crystal	space group	method	result
Rh4CuZn3	I4/mmm	r2SCAN	minimum rhodium–copper bond distance d_min 2.57 Å; minimum rhodium–zinc bond distance d_min 2.57 Å
Cl2 H6 N2 Pb1	C2/m, no. 12	r2SCAN+rVV10	effective mass of electrons 0.75 m₀
Cr1 O6 V1 Zr1	P4_2nm, no. 102	r2SCAN with spin–orbit coupling	orbital magnetic moment of chromium with spins along c -0.028 μ_B; orbital magnetic moment of vanadium with spins along c -0.005 μ_B; orbital contribution to the Cr magnetic moment with spins oriented along the a axis -0.027 μ_B; orbital contribution to the V magnetic moment with spins oriented along the a axis -0.005 μ_B
BaPb2(CO3)2F2	R-3m	r2SCAN+rVV10	effective mass of electrons 1.30 m₀
MgPt4P6	C2/c	r2SCAN	Drude plasma frequency 1.12 eV; root-mean-square Fermi velocity 3.12 ×10⁵ m/s; ρλ 126 ×10⁻¹⁶ Ω m²; smallest intraband plasma frequency 0.90 eV; highest plasma frequency ωp in any direction 1.22 eV; ρ0λ along the best axis 107 ×10⁻¹⁶ Ω m²
CaCu9Sn2	P4/mbm	r2SCAN	mean atomic volume 14.6 A^3/atom
Cr1 Cs1 F6 Rb2	P-1, no. 2	r2SCAN+U	saturation magnetization 0.18 T
Ru2O2F3	C2/c	r2SCAN	VB1–VB2 splitting in the spin channel of the VBM 0.00 eV
Au6 Mg2 Sn1	C2/m, no. 12	r2SCAN	volume-normalised absorption cross-section of a small spherical particle in water over 400–700 nm 16 μm²/μm³; volume-normalised absorption cross-section of a small spherical particle in water over 700–1350 nm 2.5 μm²/μm³
LiNbO3-type FeScO3	R3c	HSE06	theoretical smallest valence-to-conduction band separation at the same k-point 4.08 eV
C9H9BrCuN5	P-1, no. 2	r2SCAN with spin–orbit coupling	SOC-corrected r2SCAN band gap 2.47 eV
β-BaZn2P2	-	HSE06	theoretical bandgap energy 0.54 eV
LaWN3	R3m	r2SCAN	electron occupation of the 2p subshell per nitrogen atom 4.0; normalized first moment of the occupied N 2p projected density of states about the VBM -3.17 eV
Al1 Ca5 Mg4	P4/mmm, no. 123	r2SCAN	second-order elastic constant C11 39.0 GPa; second-order elastic constant C12 22.5 GPa; second-order elastic constant C13 24.8 GPa; second-order elastic constant C33 36.0 GPa; second-order elastic constant C44 33.0 GPa; second-order elastic constant C66 29.6 GPa
Ca1 La2 Zn2	Cmcm, no. 63	r2SCAN	E_f -0.22 eV atom⁻¹
Ca3Co2Ge7	Cmmm	r2SCAN	mean Bader basin volume V_Bader of Ca 13.2 Å^3; mean Bader basin volume V_Bader of Co 15.0 Å^3; mean Bader basin volume V_Bader of Ge 22.0 Å^3